DFT results

Compound & Symmetry & System & Functional & Result & experiment \\
\hline
LiSnSb & F-43m & - & PBE & formation energy from the elements -0.22 eV/atom & - \\
Pt4 Re2 Si1 & P4/mmm & - & r2SCAN & calculated bandgap energy 0.00 eV & - \\
Be2W2BN5 & R3m & - & r2SCAN & effective mass of electrons 1.41 mₑ & - \\
Na1 O6 V1 W1 & P$\bar{1}$ & - & r2SCAN & magnetic moment per atom 0.00 μB per atom & - \\
Rb & P6$_{3}$/mmc & - & r2SCAN+rVV10 & magnetic moment per atom 0.00 μB per atom & - \\
Ag1 S2 Sc1 & Pnma & - & HSE06 & calculated bandgap energy 2.36 eV & - \\
Be1 F6 Ti1 & Fm$\bar{3}$m & - & HSE06 & calculated bandgap energy 6.43 eV & - \\
delafossite AgScO$_{2}$ & R$\bar{3}$m & - & DD-r2SCANH with spin-orbit coupling & lowest direct band-to-band transition energy minus band gap in DD-r2SCANH 0.64 eV & - \\
Ag4 Cd1 Pt4 & I4/mmm & - & PBE & magnetic moment per atom 0.00 μB per atom & - \\
Ge2 La3 Ni2 P1 & R$\bar{3}$m & - & r2SCAN & crystallographic density D$_{x}$ 6.45 g/cm³; decomposition energy (negative if stable) 28 meV atom⁻¹; E$_{coh}$ per atom 5.03 eV/atom; total DOS at the Fermi energy 0.78 per eV per atom & - \\
Pt1 Th1 Zr1 & F$\bar{4}$3m & - & r2SCAN & magnetic moment per atom 0.00 μB per atom & - \\
Cd1 P2 Si1 & Pna2$_{1}$ & - & r2SCAN, of the electrons alone, at long wavelengths & birefringence δ 0.045; refractive index n 3.080 & Cd1 P2 Si1 (I-42d): refractive index 3.414 (at 632.8 nm, in the basal plane, 300 K); Cd1 P2 Si1 (chalcopyrite, I-42d): size of the birefringence 0.05 (single crystal, approximate) \\
P1 Pd5 Sn1 & P4/mmm & - & r2SCAN & calculated bandgap energy 0.00 eV & - \\
C2 Co1 Lu1 & Amm2 & - & r2SCAN, at 300 K with vibrations & equilibrium volume at 300 K (r2SCAN + phonons) 11.39 Å³/atom & - \\
H2 P1 Rb1 & P2$_{1}$/m & - & DD-r2SCANH with spin-orbit coupling & calculated bandgap energy 4.36 eV & - \\
N2 O1 Sr1 U1 & Imma & - & r2SCAN, of the electrons alone, at long wavelengths & refractive index n 2.925; birefringence δ 0.727 & - \\
Cu4 K1 Se3 & P4/mmm & - & r2SCAN+rVV10, for the best-conducting or the mean polarisation & energy of the lowest-lying plasmon mode for the most conducting or the mean polarization 1.13 eV & - \\
Ga1 Li1 O4 Si1 & I$\bar{4}$ & - & HSE06 & calculated smallest direct gap 6.77 eV; crystallographic density D$_{x}$ 3.35 g/cm³; decomposition energy (negative if stable) 38 meV atom⁻¹ & - \\
F2 Li1 O2 Ta1 & I$\bar{4}$m2 & - & r2SCAN+rVV10 & formation energy from the elements -3.23 eV/atom & - \\
SrPt3P & P4/nmm & element: Sr & PBEsol, harmonic & lowest zone-centre optic phonon wavenumber calculated with PBEsol (negative when imaginary) 49 1/cm; highest Γ-point phonon frequency without LO-TO splitting (PBEsol) 435 1/cm; lowest cell-doubling zone-boundary phonon frequency from PBEsol (imaginary frequencies given as negative) 38 1/cm; largest imaginary phonon frequency from PBEsol (shown as negative, 0 if none) 0 1/cm; upper edge of the PBEsol phonon spectrum 441 1/cm; mean vibrational frequency calculated with the PBEsol functional 149 1/cm & - \\
ordered ZrSe$_{1.5}$S$_{1.5}$ & Pm & - & r2SCAN+rVV10 & wavenumber of the softest optical phonon 71 1/cm; highest optical phonon frequency for q → 0 including the nonanalytic term 530 1/cm & - \\
Au1 Li1 Se1 & Cmcm & - & HSE06 & calculated bandgap energy 2.35 eV & - \\
I4 Li2 Mg1 & Pmn2$_{1}$ & - & r2SCAN+rVV10 & average volume per atom 35.6 Å³/atom & - \\
As1 Li1 Sb1 Y1 & P4/nmm & - & phonons alone in r2SCAN, at 300 K & r2SCAN electron mean free path at 300 K 29.9 nm & - \\